First-principles data

formula, symmetry, method, softest optical mode frequency at q = 0 (negative if unstable) [cm^-1]
FrAg₄Br₅, Immm, PET-MAD-S 1.6 (machine-learned potential), -71.83